Relaxed structures from a DFT study of N on As's site at the B core of the 30° Shockley partial in BAs (F-43m)

They can include metastable forms and reference structures, such as a clean host or a free molecule. Learned potentials proposed many of the starting structures, and made any amorphous part.

The defect in the dipole's cell (As287B288N, charge +2), relaxed in r2SCAN:
576
Lattice="18.0959 -16.6167 0.8433 17.1672 16.6167 -0.6945 0 0 13.5337" pbc="T T T"
As 10.551 7.954 -0.267
As 22.32 7.935 -0.153
B 12.524 8.641 -0.172
B 24.261 8.632 -0.218
As 12.541 10.729 -0.152
B 14.58 3.107 -0.055
As 14.526 5.182 -0.115
As 20.402 5.178 -0.097
B 16.483 5.866 -0.093
B 22.342 5.872 -0.144
As 16.463 7.94 -0.108
B 18.419 8.624 -0.105
As 18.423 10.697 -0.081
B 14.518 11.401 -0.091
B 20.375 11.381 -0.101
As 18.514 2.415 -0.019
B 20.451 3.108 -0.049
As 14.566 13.478 -0.02
As 20.399 13.454 -0.045
B 16.54 14.169 0.001
As 16.664 -0.35 0.091
B 12.8 0.335 0.08
B 18.596 0.342 0.071
B 22.66 -2.403 0.229
As 10.905 -0.383 0.153
B 10.939 -2.47 0.256
As 24.712 -5.849 0.382
B 9.051 -5.303 0.399
As 9.051 -3.281 0.395
As 26.694 -3.011 0.426
As 7.09 -5.94 0.495
B 26.683 -5.126 0.473
B 5.173 -2.475 0.604
As 5.222 -0.371 0.739
B 28.71 -2.38 0.779
B 3.337 0.353 0.824
As 34.769 -0.352 0.968
B 32.849 0.352 1.017
As 3.538 2.437 1.006
B 5.545 3.113 1.081
As 28.858 -0.311 1.165
As 5.591 5.193 1.158
B 29.114 3.175 1.285
As 29.136 5.228 1.315
B 7.577 5.857 1.321
As 27.198 2.487 1.376
B 25.269 5.872 1.413
As 25.25 7.936 1.431
B 9.563 8.663 1.391
As 9.645 2.367 1.5
As 11.562 5.174 1.496
As 23.333 5.187 1.528
As 13.513 7.951 1.538
As 21.463 2.42 1.629
B 11.607 3.094 1.566
B 23.407 3.128 1.553
As 17.472 5.177 1.608
B 13.527 5.869 1.558
B 19.42 5.863 1.596
As 19.396 7.932 1.583
B 15.48 8.631 1.58
B 21.344 8.617 1.552
As 15.491 10.709 1.605
As 21.341 10.682 1.571
B 17.454 11.393 1.62
As 8.091 -0.563 1.744
B 21.538 0.349 1.733
As 15.578 2.415 1.663
B 17.525 3.104 1.66
As 17.494 13.469 1.684
B 19.452 14.162 1.673
As 15.751 -14.173 1.836
B 17.721 -13.475 1.832
As 13.748 -0.359 1.806
As 19.604 -0.346 1.765
As 25.399 -0.298 1.753
B 9.902 0.314 1.81
B 15.68 0.342 1.774
As 17.787 -11.402 1.905
B 19.752 -10.714 1.923
B 15.864 -7.947 1.947
As 15.851 -5.876 1.936
B 17.799 -5.185 1.926
As 17.755 -3.111 1.876
B 13.839 -2.433 1.888
B 19.702 -2.42 1.874
B 13.908 -10.703 1.955
As 13.918 -8.638 1.976
As 19.776 -8.637 1.951
B 21.741 -7.95 1.994
As 21.738 -5.87 1.977
B 11.946 -5.213 1.99
B 23.701 -5.173 2.039
As 11.913 -3.143 1.95
As 23.669 -3.093 1.969
B 25.621 -2.359 2.025
As 25.692 -8.658 2.141
B 10.026 -7.985 2.072
As 10.015 -5.934 2.082
B 8.068 -2.57 2.078
As 27.676 -5.852 2.209
B 6.118 -5.258 2.209
As 6.127 -3.204 2.247
B 27.176 0.559 2.155
B 29.662 -5.194 2.376
B 6.341 0.317 2.409
As 29.708 -3.114 2.455
B 31.707 -2.441 2.524
As 2.379 -0.359 2.499
B 0.458 0.35 2.548
As 31.902 -0.357 2.696
B 30.025 0.345 2.785
As 6.548 2.387 2.768
As 30.075 2.449 2.922
B 28.172 5.916 3.027
B 8.573 3.03 3.095
B 26.214 3.267 3.079
As 8.574 5.141 3.058
As 26.216 5.272 3.111
As 10.55 7.955 3.118
B 10.551 5.855 3.152
B 22.354 5.866 3.237
As 22.326 7.93 3.228
B 12.524 8.639 3.217
B 24.274 8.609 3.159
As 12.54 10.727 3.24
As 12.62 2.405 3.307
As 24.337 2.452 3.263
B 14.576 3.104 3.331
B 20.473 3.106 3.329
As 14.524 5.18 3.27
As 20.411 5.175 3.284
B 16.483 5.865 3.291
As 16.463 7.94 3.276
B 18.421 8.623 3.279
As 18.426 10.698 3.302
B 14.516 11.4 3.299
B 20.381 11.382 3.282
As 20.414 13.457 3.336
B 24.37 0.366 3.393
As 18.529 2.415 3.359
As 14.562 13.478 3.375
B 16.534 14.168 3.393
As 18.684 -14.175 3.519
B 20.664 -13.477 3.545
As 16.685 -0.348 3.471
As 22.484 -0.337 3.463
B 12.741 0.334 3.484
B 18.622 0.343 3.451
B 14.838 -13.468 3.568
As 14.876 -11.397 3.628
As 20.726 -11.403 3.617
B 16.825 -10.708 3.608
As 16.841 -8.635 3.634
B 18.796 -7.947 3.639
As 18.785 -5.872 3.627
B 14.871 -5.19 3.628
B 20.741 -5.185 3.649
As 14.829 -3.119 3.582
As 20.697 -3.111 3.592
B 10.926 -2.459 3.644
B 16.766 -2.422 3.556
B 22.646 -2.408 3.615
As 10.808 -0.392 3.557
B 22.704 -10.723 3.68
As 11.005 -8.655 3.74
As 22.73 -8.638 3.702
B 12.945 -7.953 3.679
As 12.931 -5.889 3.671
B 24.704 -7.951 3.799
As 24.712 -5.854 3.764
B 9.028 -5.242 3.787
As 9.013 -3.173 3.787
As 26.703 -3.031 3.801
As 7.092 -5.944 3.874
B 26.687 -5.136 3.854
B 5.203 -2.482 3.986
B 27.233 0.565 3.985
B 28.734 -2.392 4.136
As 5.338 -0.392 4.098
B 3.408 0.342 4.18
As 34.744 -0.355 4.379
As 28.985 -0.32 4.423
B 32.82 0.352 4.434
As 3.547 2.43 4.382
B 5.549 3.106 4.454
As 5.593 5.189 4.537
B 29.136 3.191 4.632
As 27.22 2.512 4.69
As 29.147 5.237 4.692
B 7.578 5.855 4.703
B 25.26 5.901 4.843
As 25.245 7.95 4.845
B 9.562 8.665 4.777
As 9.619 2.357 4.89
As 11.556 5.168 4.881
As 23.328 5.19 4.927
B 13.524 5.864 4.942
As 13.512 7.947 4.923
B 21.348 8.611 4.935
As 25.535 -0.278 5.016
As 15.587 2.416 5.043
As 21.446 2.42 5.037
B 11.594 3.084 4.951
B 17.537 3.104 5.043
B 23.371 3.125 4.969
As 17.477 5.176 4.991
B 19.426 5.859 4.979
As 19.399 7.929 4.966
B 15.48 8.628 4.963
As 15.493 10.706 4.988
As 21.34 10.675 4.956
B 17.456 11.391 5.003
B 15.693 0.343 5.144
B 21.529 0.348 5.145
As 17.499 13.467 5.065
B 19.459 14.161 5.052
As 15.779 -14.173 5.245
B 17.736 -13.474 5.231
As 13.767 -0.357 5.17
As 19.599 -0.347 5.17
B 9.796 0.302 5.248
As 17.792 -11.4 5.293
B 13.917 -10.696 5.335
B 19.754 -10.71 5.31
As 19.778 -8.633 5.336
B 15.867 -7.944 5.331
As 15.852 -5.874 5.321
B 17.799 -5.184 5.311
As 11.917 -3.143 5.326
As 17.754 -3.111 5.262
As 23.684 -3.079 5.347
B 13.844 -2.432 5.266
B 19.7 -2.42 5.262
As 13.922 -8.633 5.36
B 10.027 -7.986 5.447
B 21.744 -7.946 5.379
As 10.018 -5.936 5.446
As 21.742 -5.864 5.36
B 11.949 -5.213 5.368
B 23.708 -5.165 5.421
B 25.648 -2.342 5.389
As 25.692 -8.659 5.524
B 8.042 -2.565 5.544
As 27.671 -5.849 5.597
B 6.117 -5.274 5.598
As 6.116 -3.219 5.647
B 29.652 -5.183 5.767
B 6.229 0.334 5.85
As 29.688 -3.095 5.851
B 31.683 -2.431 5.915
As 8.032 -0.56 5.909
As 2.409 -0.36 5.86
B 0.489 0.351 5.915
As 31.798 -0.34 6.114
B 29.844 0.387 6.212
As 6.523 2.398 6.162
As 30.028 2.468 6.311
As 8.57 5.143 6.444
B 28.179 5.908 6.413
B 8.563 3.036 6.482
B 26.277 3.128 6.514
As 26.249 5.197 6.503
B 10.549 5.856 6.537
As 10.55 7.955 6.501
B 22.351 5.866 6.63
As 22.324 7.928 6.618
B 12.524 8.641 6.599
B 24.27 8.612 6.559
As 12.54 10.73 6.622
As 12.63 2.406 6.685
As 24.367 2.442 6.655
B 14.582 3.107 6.711
B 20.473 3.106 6.73
As 14.527 5.181 6.652
As 20.409 5.175 6.675
B 16.485 5.865 6.674
As 16.464 7.94 6.659
B 18.421 8.622 6.662
As 18.424 10.696 6.686
B 14.517 11.402 6.679
B 20.376 11.379 6.665
As 20.4 13.453 6.722
As 22.579 -0.334 6.831
B 12.8 0.334 6.846
B 18.604 0.342 6.84
B 24.541 0.385 6.758
As 18.527 2.415 6.753
As 14.564 13.479 6.751
B 16.539 14.17 6.77
As 18.697 -14.175 6.909
B 20.674 -13.479 6.929
B 16.762 -2.422 6.941
As 10.905 -0.384 6.919
As 16.669 -0.349 6.859
B 14.817 -13.472 6.956
As 14.87 -11.398 7.014
As 20.73 -11.404 7
B 16.822 -10.709 6.994
As 16.841 -8.634 7.019
B 18.797 -7.945 7.024
As 18.789 -5.87 7.011
B 14.867 -5.19 7.012
B 20.746 -5.18 7.033
As 14.824 -3.118 6.967
As 20.708 -3.104 6.974
B 10.939 -2.472 7.023
B 22.664 -2.404 6.997
B 22.707 -10.725 7.063
As 11.001 -8.652 7.126
As 22.732 -8.639 7.086
B 12.944 -7.954 7.063
As 12.926 -5.889 7.056
As 24.71 -5.85 7.149
B 24.705 -7.949 7.183
B 9.053 -5.306 7.166
B 26.68 -5.125 7.242
As 9.051 -3.284 7.162
As 26.685 -3.01 7.193
As 7.095 -5.953 7.265
B 5.174 -2.477 7.37
B 28.696 -2.359 7.542
As 5.223 -0.373 7.505
B 3.338 0.353 7.591
As 34.765 -0.352 7.738
B 32.844 0.354 7.791
As 3.539 2.437 7.775
B 5.545 3.114 7.849
As 28.838 -0.277 7.946
As 5.591 5.193 7.925
B 29.121 3.189 8.046
As 29.141 5.238 8.09
B 7.577 5.858 8.089
B 25.278 5.859 8.233
As 25.254 7.928 8.23
B 9.563 8.667 8.159
As 9.645 2.367 8.266
As 27.197 2.561 8.284
B 11.607 3.093 8.332
As 11.562 5.174 8.262
As 23.338 5.183 8.313
B 13.527 5.868 8.324
As 13.514 7.95 8.305
As 19.398 7.932 8.35
B 15.48 8.631 8.346
B 21.346 8.616 8.319
As 21.341 10.681 8.338
As 15.579 2.415 8.429
As 21.476 2.419 8.43
B 17.527 3.104 8.427
B 23.423 3.123 8.375
As 17.473 5.176 8.375
B 19.422 5.862 8.364
As 15.491 10.71 8.372
B 17.454 11.393 8.387
B 19.452 14.162 8.439
As 8.091 -0.564 8.511
As 19.613 -0.345 8.534
B 15.681 0.342 8.54
B 21.552 0.348 8.508
As 17.494 13.47 8.452
As 15.759 -14.173 8.634
B 17.726 -13.475 8.618
As 17.757 -3.11 8.644
B 19.704 -2.419 8.643
As 13.748 -0.359 8.572
As 25.426 -0.272 8.56
B 9.902 0.314 8.577
As 17.789 -11.401 8.678
B 13.912 -10.697 8.724
B 19.754 -10.713 8.694
As 13.92 -8.634 8.744
As 19.777 -8.635 8.72
B 15.866 -7.945 8.714
As 15.852 -5.874 8.704
As 21.74 -5.866 8.745
B 17.8 -5.183 8.693
As 11.913 -3.143 8.717
As 23.675 -3.082 8.738
B 13.839 -2.433 8.655
B 10.027 -7.985 8.844
B 21.743 -7.947 8.763
B 11.946 -5.213 8.758
B 23.704 -5.165 8.808
B 8.068 -2.57 8.844
B 25.63 -2.343 8.799
As 25.692 -8.656 8.908
As 10.015 -5.934 8.85
As 27.674 -5.846 8.977
B 6.119 -5.26 8.976
As 6.128 -3.205 9.013
B 27.167 0.658 9.013
B 29.655 -5.176 9.146
As 29.692 -3.085 9.227
B 6.342 0.317 9.175
B 31.699 -2.433 9.292
As 2.38 -0.359 9.265
B 0.459 0.351 9.316
As 31.889 -0.349 9.468
As 6.55 2.387 9.534
B 30.011 0.357 9.558
As 30.001 2.447 9.716
As 8.575 5.141 9.825
B 28.168 5.929 9.803
B 8.574 3.03 9.861
As 26.241 5.235 9.947
B 10.551 5.856 9.919
As 10.551 7.956 9.884
B 24.27 8.621 9.935
As 14.524 5.18 10.036
B 22.351 5.869 10.01
As 16.463 7.94 10.042
As 22.324 7.933 9.998
B 12.523 8.643 9.982
B 18.42 8.625 10.045
As 12.538 10.733 10.004
B 20.381 11.384 10.047
As 12.619 2.405 10.073
As 18.523 2.415 10.129
As 24.402 2.45 10.094
B 14.575 3.104 10.096
B 20.462 3.106 10.104
As 20.408 5.176 10.054
B 16.482 5.865 10.057
As 18.426 10.699 10.067
B 14.515 11.403 10.065
As 14.559 13.481 10.14
As 20.414 13.459 10.102
As 16.684 -0.349 10.236
As 22.49 -0.335 10.24
B 18.619 0.342 10.216
B 24.375 0.371 10.193
B 26.388 3.183 10.16
B 16.532 14.17 10.159
As 18.69 -14.174 10.295
B 20.668 -13.476 10.316
As 14.828 -3.12 10.349
B 16.765 -2.423 10.323
As 10.807 -0.391 10.324
B 12.741 0.334 10.251
B 14.794 -13.467 10.361
As 14.865 -11.402 10.4
As 20.729 -11.402 10.386
B 16.819 -10.712 10.379
B 22.706 -10.721 10.448
As 16.837 -8.638 10.403
B 12.943 -7.954 10.447
B 18.794 -7.948 10.408
As 12.931 -5.89 10.439
As 18.785 -5.873 10.395
B 14.87 -5.191 10.395
B 20.741 -5.183 10.418
As 20.7 -3.109 10.361
B 10.926 -2.458 10.41
B 22.649 -2.402 10.386
As 11.004 -8.649 10.511
As 22.732 -8.635 10.47
As 24.714 -5.847 10.532
B 24.706 -7.946 10.567
As 7.089 -5.937 10.644
B 9.027 -5.239 10.555
B 26.687 -5.128 10.624
As 9.013 -3.171 10.554
As 26.699 -3.017 10.57
B 5.203 -2.48 10.751
B 28.699 -2.339 10.905
As 5.339 -0.391 10.864
B 3.41 0.343 10.946
B 27.242 0.886 10.866
As 34.742 -0.352 11.145
As 3.553 2.43 11.149
As 28.946 -0.239 11.213
B 32.817 0.355 11.2
B 5.553 3.107 11.221
As 5.596 5.19 11.303
N 27.233 2.558 11.397
B 28.781 3.082 11.407
As 29.083 5.182 11.46
B 7.58 5.856 11.47
B 9.563 8.666 11.543
As 11.556 5.169 11.647
B 25.258 5.92 11.617
As 25.241 7.962 11.616
As 9.62 2.358 11.657
B 11.594 3.084 11.718
B 23.36 3.124 11.735
As 23.327 5.193 11.696
B 13.524 5.865 11.708
B 19.42 5.863 11.744
As 13.512 7.947 11.687
As 19.395 7.932 11.732
B 15.48 8.629 11.729
B 21.342 8.616 11.701
As 21.337 10.679 11.723
As 25.559 -0.198 11.814
As 15.581 2.416 11.809
As 21.437 2.42 11.805
B 17.527 3.105 11.808
As 17.472 5.177 11.757
As 15.493 10.707 11.753
B 17.456 11.392 11.768
As 17.5 13.468 11.83
B 19.459 14.162 11.817
As 13.765 -0.358 11.936
As 19.59 -0.349 11.935
B 15.691 0.343 11.91
B 21.514 0.348 11.911
As 15.763 -14.171 12.013
B 17.728 -13.473 11.999
As 17.75 -3.116 12.029
B 13.843 -2.432 12.033
B 19.695 -2.423 12.029
B 9.797 0.302 12.016
As 17.789 -11.4 12.061
B 13.88 -10.742 12.102
B 19.754 -10.709 12.077
As 13.9 -8.659 12.127
As 19.779 -8.631 12.103
B 15.853 -7.961 12.098
B 21.747 -7.941 12.146
As 15.844 -5.884 12.088
As 21.748 -5.856 12.128
B 11.948 -5.211 12.135
B 17.793 -5.191 12.078
As 11.917 -3.143 12.093
As 23.699 -3.053 12.116
B 10.025 -7.98 12.215
As 10.017 -5.932 12.214
B 23.718 -5.149 12.189
B 25.677 -2.296 12.159
As 25.693 -8.658 12.29
B 8.042 -2.563 12.311
As 27.673 -5.846 12.361
B 6.113 -5.264 12.364
As 6.114 -3.212 12.413
B 29.651 -5.172 12.524
As 29.682 -3.079 12.606
As 2.41 -0.36 12.625
B 6.229 0.335 12.617
B 31.682 -2.427 12.679
As 8.033 -0.559 12.677
B 0.49 0.352 12.679
As 31.8 -0.337 12.879
As 6.525 2.398 12.929
B 29.85 0.379 12.986
As 29.931 2.455 13.049
B 26.416 3.028 12.98
B 8.564 3.036 13.25
As 8.57 5.143 13.211
As 26.272 5.151 13.217
B 28.173 5.912 13.174
B 10.55 5.855 13.303
As 24.417 2.434 13.359
B 24.502 0.381 13.514
As 12.629 2.407 13.453
As 22.556 -0.333 13.593
As 18.7 -14.174 13.67
B 14.757 -13.474 13.694
B 20.676 -13.478 13.692
As 14.822 -3.12 13.733
As 20.705 -3.106 13.74
B 16.759 -2.424 13.708
As 14.854 -11.407 13.776
As 20.732 -11.403 13.765
B 16.812 -10.716 13.758
B 22.709 -10.725 13.828
As 16.835 -8.64 13.784
B 12.939 -7.958 13.83
B 18.792 -7.949 13.789
As 12.925 -5.891 13.821
As 18.786 -5.873 13.777
B 14.864 -5.192 13.779
B 20.744 -5.181 13.799
As 10.998 -8.652 13.892
As 22.733 -8.638 13.852
B 24.706 -7.949 13.949
